DFT results

According to DFT-PBEsol, a two-dimensional crystal of GeBiSbTe2Se2 (remark: doubtful: it includes the strain energy of another functional's geometry) has a mixing enthalpy ΔH_mix with respect to GeBiSbTe4 and GeBiSbSe4 in the same 2D structure of 16.25 meV atom⁻¹.